DFT results

SnIrNiTi in I-4m2, on the lattice of TiIrRhSn
functional: HSE06
remark: doubtful: differences from other cells or methods may come from unequal k-meshes, smearings or other settings
lowest zone-centre optic mode frequency (negative when imaginary): 128.2 cm-1

Ge3C in R-3m
functional: PBEsol
lowest zone-centre optic mode frequency (negative when imaginary): 49.41 cm-1